Cd6Se3TeS2 [P2] by Stillinger-Weber (force field) (remark: without LO-TO splitting) -> highest optical phonon frequency at Γ 317 cm-1
YIn2AlN4 [I4/mmm], under an applied pressure of 8 GPa by PBE -> calculated minimum direct band gap 0.812 eV
MgZnSi2N4 [P21], +1.5% biaxial strain in the (001) plane by PBEsol -> lattice constant a 5.332 Å, b 5.096 Å, c-axis lattice parameter 6.277 Å, calculated density 3.931 g cm⁻³, mean nearest-neighbor separation 1.828 Å, shortest Zn nearest-neighbour distance 2.046 Å
CsCl-type cobalt aluminide by LDA -> average volume per atom 11 A^3/atom
PbSi7C8 [P3m1] by PBE -> calculated minimum direct band gap 0.825 eV
TaNbO5 [Pm], +1% uniaxial strain parallel to [001] by LDA -> lattice constant a 3.789 Å, c-axis lattice parameter 6.779 Å, calculated density 6.299 g cm⁻³, longest O–neighbour distance in the first coordination sphere 2.230 Å, mean strain normal to the load axis -0.397 %
CsKMnF6 [F-43m] by MACE-MPA-0 (machine-learned potential) -> bulk modulus B 30 GPa
wurtzite copper(I) iodide [P63mc] by LDA -> lowest zone-centre optic mode frequency (negative when imaginary) 37.44 cm-1